orthorhombic Cs₅SiAs₃ [Pnma]; r2SCAN+rVV10; stiffness matrix element C11 35.7 GPa; stiffness matrix element C12 14.4 GPa; stiffness matrix element C13 7.1 GPa; stiffness matrix element C22 32.2 GPa; stiffness matrix element C23 13.0 GPa; stiffness matrix element C33 26.2 GPa
rhombohedral VSnS₂ [R3̄m]; r2SCAN meta-GGA; stiffness matrix element C11 99.3 GPa; stiffness matrix element C12 31.9 GPa; stiffness matrix element C13 33.9 GPa; stiffness matrix element C33 179 GPa; stiffness matrix element C44 12.8 GPa; stiffness matrix element C14 -0.4 GPa